DFT results

Formula, Symmetry, Method, Remark, ΔH_mix relative to Ba₂SrO₃ (Immm) and Ba₂CaO₃ (Immm) [meV per atom]
Ba₄SrCaO₆, No. 12, TPSS, doubtful: it includes the strain energy of another functional's geometry, 2.570